Calculations on Al2CeIn6Pd2 [No. 12] with DFT-r2SCAN yield a near-Fermi-level density of states (DOS, window half-width ≈ 0.4 eV) of 0.441 states/eV per atom, a spin polarization P close to the Fermi level of 37.65 % and a largest local spin magnetic moment μ$_{spin}$ of 1.071 μ_B. With DFT-HSE06, we obtain for Ti4Co3Ni [Amm2] a near-Fermi-level density of states (DOS, window half-width ≈ 0.4 eV) of 0.491 states/eV per atom. With SOGGA11, we obtain for neutral Zn on the Hg site in Hg$_{2}$Zn$_{3}$S$_{4}$Se [I$\bar{4}$m2] (30-atom supercell, referenced to the pure elements) (remark: doubtful: it includes the strain energy of another functional's geometry) a formation enthalpy of -1.23 eV. Calculations on substitutional Cu on the Ag site in Hf$_{4}$CoAg [P4/mmm] (substituted fraction x = 1/4) with optPBE-vdW yield a near-Fermi-level density of states (DOS, window half-width ≈ 0.4 eV) of 0.713 states/eV per atom, a spin polarization P close to the Fermi level of -6.27 %, a total magnetic moment per cell of 2.018 μ_B and a largest local spin magnetic moment μ$_{spin}$ of 0.639 μ_B. Calculations on a neutral Zn vacancy (site 3 of 8) in ordered ZnSe$_{0.125}$Te$_{0.875}$ [P3m1] (48-atom supercell, referenced to the pure elements) with N12 (remark: doubtful: it includes the strain energy of another functional's geometry) yield a formation enthalpy of 2.49 eV. With r²SCAN+D3(BJ), we obtain for the (11$\bar{2}$0) surface of In$_{2}$Ga$_{2}$P$_{3}$As [P3m1] (8.0 Å thick) a γ$_{surf}$ of 0.70 J/m². With v2-sregTM, we obtain for the (010) surface of Au3InAl [P21/m] (6.4 Å film) a near-Fermi-level density of states (DOS, window half-width ≈ 0.2 eV) of 0.393 states/eV per atom. With DFT-r2SCAN, we obtain for Pb substituting for In (4-fold site) in CaIn5O8 [F-43m] (1 in 20) an a-axis length of 9.304 Å, an average distance from the dopant site to its 4 nearest neighbors of 2.383 Å and an atomic volume change ΔΩ/Ω$_{0}$ of 0.890 %. Calculations on the (11$\bar{2}$0) surface of YScCS [P6$_{3}$mc] (8.9 Å thick) with DFT-HSE06 yield an ionization potential (IP) of 4.12 eV. Calculations on SrPb$_{2}$Se$_{3}$ [C2/m] with DFT-PBEsol yield a cell volume per atom of 29.0 Å³ per atom. Calculations on Zr$_{6}$ZnSb$_{2}$ [P31m] with DFT-r2SCAN yield a near-Fermi-level density of states (DOS, window half-width ≈ 0.4 eV) of 0.664 states/eV per atom. Calculations on a neutral Sc vacancy in Sc$_{2}$FeAl$_{4}$Si$_{2}$ [I4/mmm] (36-atom supercell, referenced to the pure elements) with r²SCAN+rVV10 yield a formation enthalpy of 3.52 eV. With DFT-PBEsol, we obtain for a neutral Co-on-Nb antisite in TaNbCo4 [P-6m2] (36-atom cell, from the pure elements) a formation enthalpy of 0.52 eV. With WC, we obtain for A15 Mo$_{3}$Sn a near-Fermi-level density of states (DOS, window half-width ≈ 0.4 eV) of 0.596 states/eV per atom. Calculations on the (110) surface of NbMnCoGa [F$\bar{4}$3m] (10.4 Å thick) with DFT (LDA) (remark: doubtful: it includes the strain energy of another functional's geometry) yield a γ$_{surf}$ of 2.67 J/m². Calculations on substitutional In on the Sn site in Mg$_{2}$ScSn [P4/mmm] (substituted fraction x = 1/8) with DFT-r2SCAN yield an a-axis length of 4.359 Å, a c of 4.560 Å, an average distance from the dopant site to its 12 nearest neighbors of 3.116 Å and an atomic volume change ΔΩ/Ω$_{0}$ of 0.127 %. Calculations on the (11$\bar{2}$0) surface of Hf$_{4}$InC$_{2}$Sb [P$\bar{6}$m2] (8.3 Å thick) with HLE17 (remark: doubtful) yield a near-Fermi-level density of states (DOS, window half-width ≈ 0.2 eV) of 0.529 states/eV per atom. With r²SCANh, we obtain for MgCd3HgSeTe4 [P1] (remark: doubtful: it includes the strain energy of another functional's geometry) an enthalpy of mixing ΔH$_{mix}$ from the I$\bar{4}$ end members Cd$_{4}$HgSeTe$_{4}$ and Mg$_{4}$HgSeTe$_{4}$ of 0.496 meV atom⁻¹. Calculations on the (100) surface of Hf2IrCo2 [P4/mbm] (9.9 Å film) with DFT-PBEsol (remark: doubtful) yield a near-Fermi-level density of states (DOS, window half-width ≈ 0.2 eV) of 1.033 states/eV per atom. With DFT-r2SCAN, we obtain for Au substituting for Ag (next to 10 Ag and 2 As) in Ag8As [I4/mmm] (1 in 24) an a-axis length of 8.721 Å, a c of 4.137 Å, an average distance from the dopant site to its 12 nearest neighbors of 2.920 Å and an atomic volume change ΔΩ/Ω$_{0}$ of 0.052 %. With DFT-HSE06, we obtain for the (110) surface of Ti4TaRu5 [P4/mmm] (4.3 Å film) (remark: doubtful) a near-Fermi-level density of states (DOS, window half-width ≈ 0.2 eV) of 0.474 states/eV per atom. With DFT-PBEsol, we obtain for a neutral Sn vacancy in Zr$_{5}$BSn$_{3}$ [P6$_{3}$/mcm] (36 atoms per supercell) a near-Fermi-level density of states (DOS, window half-width ≈ 0.4 eV) of 0.671 states/eV per atom. Calculations on substitutional K on the Sr site in SrCa$_{2}$Ga$_{2}$ [P4/mbm] (substituted fraction x = 1/6) with DFT-HSE06 yield a substitution energy of 0.76 eV. Calculations on the (10-11) surface of RuCo6 [R-3] (8.3 Å film) with PBEsol+DMFT yield a theoretical E$_{g}$ of 0.00 eV.